Computed values

At the DFT-PBE level, La2MgCo6 [I41/amd, no. 141] shows a net magnetization of 0.65 μB/atom.